First-principles data

rVV10 run on SiS2-type BeCl2, Br_Cl center, sublattice concentration 1/20 finished: ΔE_sub = 0.55 eV